ordered ReS1.5Se0.5 [Pm, no. 6] was studied in HSE06+D3(BJ) (remark: doubtful), where its computed direct band gap equals 1.198 eV.